Computed values

A (110)-oriented surface of L10 FeNi (5.2 Å thick film) was studied in PBEsol, where its DOS within ~0.2 eV of E_F equals 0.970 states/eV per atom, its near-E_F spin polarization equals -65.12 % and its largest local magnetic moment (spin contribution) equals 2.891 μ_B.
Within r2SCAN, a neutral Si vacancy (next to 1 Mo, 5 Si and 4 W) in W2MoSi6 [Fmmm] (27-atom cell, from the pure elements) is found to have an energy of formation of 2.85 eV.
Within PBE, the (11-20) surface of Nb3CN2 [P-6m2] (6.0 Å film) is found to have a surface energy per unit area of 2.70 J/m2.
The (100) surface of α-cristobalite SiO2 [P41212] (10.0 Å film) was studied in PBEsol, where its surface energy per unit area equals 2.03 J/m2. As measured, SiO2 (amorphous) has a mean surface energy of 0.259 J/m² (296 K, surface enthalpy, dried precipitated silica gel, heat of solution calorimetry).
Within PBE, a (110) thin film of AlPd (around 9 angstroms thick, outermost aluminum swapped out for titanium) is found to have an electron work function of 4.06 eV.
A sheet of Ge2CO2 [I-4m2] (1 layer) was studied in LAK, where its reciprocal of the direction-averaged inverse hole effective mass equals 0.680 mₑ.
Nb3Ta3As2P4 [Cm] was studied in MACE-MPA-0 (machine-learned potential), where its incompressibility equals 207 GPa.
An ultrathin sheet of MoTaNb2S4Se4 was studied in PBE, where its electron work function equals 5.67 eV.
A (110)-oriented surface of NbP [I41md] (8.2 Å thick film) was studied in LDA, where its ⟨d_NN⟩ equals 2.448 Å, its vertical distance between the film's topmost and bottommost nuclei equals 7.099 Å and its minimum nearest-neighbour distance equals 2.369 Å.
Within PBE, Cd4ZnS4Se [Cm] is found to have a reciprocal of the direction-averaged inverse hole effective mass of 0.326 mₑ and a Cd5S4Se–Zn5S4Se mixing energy (Imm2 endmembers as reference) of 8.630 meV atom⁻¹.
Within r2SCAN, Hf substituting for Zr (site 3 of 3) in Zr3WTiC5 [R3m] (16.7% Hf) is found to have a DOS within ~0.4 eV of E_F of 0.218 states/eV per atom.
A (010)-oriented surface of Cu3In2ScO6 [C2/m] (14.8 Å thick film) was studied in PBEsol, where its CBM depth below vacuum equals 3.70 eV.
The neutral Li interstitial in VInC2 [P3m1] (36-atom host supercell) was studied in r2SCAN (remark: doubtful: the moment doesn't fit the electron count, so bands are partly filled on this k-mesh), where its total spin moment m_s of the cell equals 0.555 μ_B and its largest local magnetic moment (spin contribution) equals 0.092 μ_B.
Within PBE+D3(BJ), the neutral H interstitial in fcc Cu (pure-element reservoirs, 27-atom supercell) (remark: doubtful: it includes the strain energy of another functional's geometry) is found to have an energy of formation of 0.25 eV.
Within rev-vdW-DF2, an ultrathin sheet of TiHfS2Se2 [Pm] (1-layer-thick film) is found to have a CBM depth below vacuum of 5.69 eV.
Within LDA, a (11-20)-oriented surface of AlGaPSb [R3m] (4.1 Å thick film) is found to have a valence band maximum below the vacuum level of 5.62 eV.
Within PBEsol, a neutral missing Si atom (site 1 of 2) in Pd6Si2Ge [P3] (27-atom host supercell) is found to have a DOS within ~0.4 eV of E_F of 0.345 states/eV per atom.
Within PBEsol, a neutral native N interstitial in wurtzite InN (36-atom host supercell) is found to have a maximum atomic displacement in the host lattice of 0.674 Å.
Within PBE, a (010)-oriented surface of AlBa2Sb [Amm2] (7.9 Å thick film) is found to have a ⟨d_NN⟩ of 3.170 Å, a vertical distance between the film's topmost and bottommost nuclei of 5.096 Å and a minimum nearest-neighbour distance of 2.798 Å.
Within PBEsol, the neutral H interstitial in Hf [Fm-3m] (pure-element reservoirs, 27-atom supercell) is found to have an energy of formation of -0.73 eV.
ScGaAlN3 [P3m1] was studied in PET-OMat-S (machine-learned potential), where its formation energy equals -1.03 eV per atom.
A neutral Se-on-Mo antisite in MoTaS2Se2 [P3m1] (24-atom host supercell) was studied in PBE+D3(BJ), where its DOS within ~0.4 eV of E_F equals 0.497 states/eV per atom.
Within LDA, CuSe [Pmmn] is found to have a DOS within ~0.2 eV of E_F of 0.447 states/eV per atom and an average v_F of 5.529 10⁵ m/s.
Hg2ZnCd9S12 [Cm] was studied in PBE0@PBE, where its theoretical band-gap energy equals 2.57 eV.
Within PBEsol, a (11-20)-oriented surface of AuPt [P-6m2] (4.2 Å thick film) is found to have an electron work function of 5.26 eV.
Within LDA, Sc4Y3LaO12 [Pm] (remark: doubtful: it includes the strain energy of another functional's geometry) is found to have a formation energy of -3.91 eV per atom.
Within optB88-vdW, a neutral missing Ge atom (site 3 of 3) in Mo2Nb2Ge3Si5 [Amm2] (pure-element reservoirs, 36-atom supercell) (remark: doubtful: it includes the strain energy of another functional's geometry) is found to have an energy of formation of 2.07 eV.
Within PBE, rock-salt CdO (remark: doubtful) is found to have a polycrystalline P-wave velocity of 4.851 km/s, an aggregate shear-wave velocity V_S of 2.353 km/s and a Debye temperature Θ_D from the average sound velocity of 329.1 K. Measurements on it find a Debye temperature of 415 K (cubic).
Within PET-MAD-S 1.6 (machine-learned potential), Si at the As position (next to 3 Al and 1 Ga) in Al2Ga3P3As2 [Cm] (sublattice concentration 1/6) is found to have a substitutional energy of 1.98 eV.
Zn2MgO3 [Cm] was studied in LDA, where its avg. distance from Zn to its 4 NNs equals 1.955 Å.
A (110)-oriented surface of GaPO4 [C2221] (14.5 Å thick film) was studied in LDA, where its surface energy per unit area equals 0.95 J/m2.
BAlN2 [Pmn21] was studied in PBEsol, where its average volume per atom equals 8.0 Å³ per atom.